Computed values

TASK run on As vacancy near the interface of Al2O3 on As-terminated GaAs(001), 6.5 Å into the GaAs from interface 1, the upper As-terminated (001) face of GaAs against Al2O3, at a site bonded to 4 Ga (remark: one site in one model; a metastable level in HSE06; the defect moves or rebonds away from this site; not converged with the cell's size; the same calculation in HSE06 missed its lab check) finished: ε(-1/-2) − E_VBM, GaAs = 0.70 eV, ε(-2/-3) − E_VBM, GaAs = 0.46 eV
r2SCAN run on vacancy on the Ga site near the interface of HfO2 and GaAs (110), 5.0 Å from interface 2 on the GaAs side, lower GaAs (110) abutting HfO2, 4×As coordination (remark: one site in one model; a metastable level in HSE06; the defect moves or rebonds away from this site; the same calculation in HSE06 missed its lab check) finished: ε(+1/0) − E_VBM, GaAs = 0.51 eV